Simulation summary

AgAu3S2 (R-3m, no. 166)
functional: r2SCAN+rVV10
density: 9.32 g/cm³
cohesive energy: 3.52 eV/atom

RbNa2AgO2 (Pnnm, no. 58)
functional: r2SCAN
density: 3.98 g/cm³
energy above competing phases: 11 meV/atom
cohesive energy: 3.01 eV/atom

CsSnAs (Pmn21)
functional: r2SCAN
density: 4.89 g/cm³
cohesive energy: 2.71 eV/atom

lithium fluoride (P63/mmc, no. 194)
functional: r2SCAN
density: 2.31 g/cm³
cohesive energy: 4.37 eV/atom
experimental value: LiF (NaCl type, Fm-3m): cohesive energy = 4.42 eV per atom; LiF (phase not stated): density = 2.64 g/cm³ (single crystal, 4 K)

1T-Nb2CS2 (P-3m1, no. 164)
functional: r2SCAN+rVV10
density: 5.41 g/cm³
energy above competing phases: 36 meV/atom
cohesive energy: 6.53 eV/atom
states at Fermi level: 0.29 per eV per atom

Rb3NbTe4 (Pnma, no. 62)
functional: r2SCAN+rVV10
density: 4.29 g/cm³
energy above competing phases: -49 meV/atom
cohesive energy: 3.40 eV/atom

ordered Mg0.75Hg0.25 (P63/mmc, no. 194)
functional: r2SCAN
density: 5.50 g/cm³
energy above competing phases: 5 meV/atom
cohesive energy: 1.56 eV/atom
states at Fermi level: 0.30 per eV per atom

ThGa (Cmcm, no. 63)
functional: r2SCAN
density: 9.70 g/cm³
cohesive energy: 4.99 eV/atom